When a Cl atom occupying an O lattice site in yavapaiite-type BaGe(PO4)2 (site 4i at 0.32 0 0.88) is calculated with hybrid DFT (HSE06), the trap level E_t − E_v (1+/1−) is 4.33 eV and the trap depth E_c − E_t (1+/1−) is 2.21 eV.